DFT results

1. α-cristobalite SiO2(101) with 4.9 Si-H per nm², recoil ejection of SiH from the surface, kick along the outward normal to the group SiH as a whole, which has 3 Si-O bonds to the surface and whose Si lies 1.35 Å below the highest atom, 1.63 nm² cell at 0 K, one trajectory after a recoil of 23.13 eV: r2SCAN molecular dynamics magnetization integrated over the atomic spheres of the SiH at 55.09 fs 0.01 Bohr magnetons, magnetization integrated over the atomic spheres of the SiH at 69.96 fs 0.16 Bohr magnetons, magnetization integrated over the atomic spheres of the SiH at 86.58 fs 0.21 Bohr magnetons
2. Si(111), with one H on each top Si atom, then modified (added H: 1.7 per nm²), recoil ejection of SiH from the surface, kick along the outward normal to the group SiH as a whole, which has 3 Si-Si bonds to the surface and whose Si lies 1.50 Å below the highest atom, 1.15 nm² cell at 0 K, one trajectory after a recoil of 9.896 eV: r2SCAN molecular dynamics magnetization integrated over the atomic spheres of the SiH at 97.69 fs 0.26 Bohr magnetons
3. Si0.5Ge0.5(100)-(2×1), with one H on each dimer atom, recoil ejection of SiH from the surface, kick along the outward normal to the group SiH as a whole, which has 3 Si-Ge bonds to the surface and whose Si lies 1.47 Å below the highest atom, 1.22 nm² cell at 0 K, one trajectory after a recoil of 8.318 eV: r2SCAN molecular dynamics magnetization integrated over the atomic spheres of the SiH at 86.1 fs 0.15 Bohr magnetons, magnetization integrated over the atomic spheres of the SiH at 107.34 fs 0.12 Bohr magnetons, magnetization integrated over the atomic spheres of the SiH at 138.43 fs 0.26 Bohr magnetons